{"compound": "K2SrPb2Se4", "space_group": "C2/m", "method": "hybrid DFT (HSE06)", "V/N [Å^3/atom]": 34.3}